[rev-vdW-DF2] Ti2CSb [R-3m], (11-20) surface, 4.8 Å film: electron work function = 4.23 eV